| Compound | Space group | Method | Energy of formation [eV/atom] |
|---|---|---|---|
| Ba$_3$BiN | Pm$\bar{3}$m | r2SCAN+rVV10 | -1.02 |